Simulation summary

PW91 gives silicon carbide (P-6m2) an average DOS within approximately ±0.2 eV of the Fermi level of 0.295 states/eV per atom, a Fermi velocity averaged over the Fermi surface of 10.71 10⁵ m/s and an energy relative to the P63mc phase of 1338 meV/atom.